Simulation summary

Bi$_3$Ba$_4$ (I-43d) / a learned potential, Reuss's bound at 300 K, on a structure that the potential relaxed and DFT didn't / Reuss bulk modulus at 300 K from a machine-learning interatomic potential: 27.1 GPa
ScAu$_3$Cl$_6$ (P-31c) / r2SCAN+rVV10 / calculated energy gap: 1.68 eV
Ag$_2$NaPS$_4$ (I-42m) / r²SCAN / magnetic moment per atom: 0.00 Bohr magnetons per atom
GaGe2As (R3m) / r2SCAN+D4 / volume: 22.6 Å^3/atom